| crystal | space group | system | functional | result |
|---|---|---|---|---|
| triclinic InSe3 | P1 | - | HSE06+D3 | isotopically pure mean κ_L at 300 K (HSE06, BTE) 1.16 W m⁻¹ K⁻¹ |
| LaCuOTe | P4/nmm | temperature: 300 | HSE06 | isotopically pure mean κ_L at 300 K (HSE06, BTE) 1.51 W m⁻¹ K⁻¹; 4ph share of the total scattering rate of heat-carrying phonons at 300 K (HSE06 phonon BTE) 26.0 %; κ-weighted median phonon MFP (HSE06, BTE, 300 K) 2.9 nm |
| rhombohedral SnZrO3 | R-3 | temperature: 300 | HSE06+D3 | isotopically pure mean κ_L at 300 K (HSE06, BTE) 10.99 W m⁻¹ K⁻¹; 4ph share of the total scattering rate of heat-carrying phonons at 300 K (HSE06 phonon BTE) 5.2 %; κ-weighted median phonon MFP (HSE06, BTE, 300 K) 120.0 nm |
| monoclinic Bi2BaO4 | C2/m | - | HSE06+D3 | isotopically pure mean κ_L at 300 K (HSE06, BTE) 2.74 W m⁻¹ K⁻¹ |